Calculated properties

Compound & Space group & Functional & Result \\
\hline
intermetallic Sc5AlSn3 & P6_3/mcm, #193 & r²SCAN & resistivity–mean free path product along the worst axis 31.4 ×10⁻¹⁶ Ω m² \\
CsHIF7 & P-1, #2 & r²SCAN & mean atoms-in-molecules (AIM) charge on Cs 0.96 e; mean atoms-in-molecules (AIM) charge on H 0.74 e; mean atoms-in-molecules (AIM) charge on I 3.19 e; mean atoms-in-molecules (AIM) charge on F -0.70 e \\